First-principles data

Task: estimate the HSE06 result for ThHgAsP [R3m].
Answer: net spin moment 0.00 μB/atom

Q: What does r2SCAN give for AgPO3 [P21/c]?
A: The net spin moment is 0.00 μB/atom.

Q: What does r2SCAN give for Mg11Cu8Sn5Sb6 [C2]?
A: The net spin moment is 0.00 μB/atom.

Q: What does r2SCAN+rVV10 give for KBaGeP2 [No. 69]?
A: The net spin moment is 0.00 μB/atom.

Task: estimate the r2SCAN result for CaIr2P2 [No. 139].
Answer: net spin moment 0.00 μB/atom

Q: What does r2SCAN give for Re2B3 [No. 194]?
A: The net spin moment is 0.00 μB/atom.

Task: estimate the r2SCAN+rVV10 result for NbSeCl [R3m].
Answer: net spin moment 0.00 μB/atom

Task: estimate the r2SCAN result for RhAsSe [P213].
Answer: net spin moment 0.00 μB/atom

Task: estimate the r2SCAN+rVV10 result for PtSi4As2 [No. 8].
Answer: net spin moment 0.00 μB/atom

Q: What does PBEsol give for Sc2RhPd [No. 225]?
A: The net spin moment is 0.00 μB/atom.

Q: What does r2SCAN+rVV10 give for CaZnSi [No. 194]?
A: The net spin moment is 0.00 μB/atom.

Task: estimate the r2SCAN+rVV10 result for marcasite-type RuTe2 [No. 58].
Answer: net spin moment 0.00 μB/atom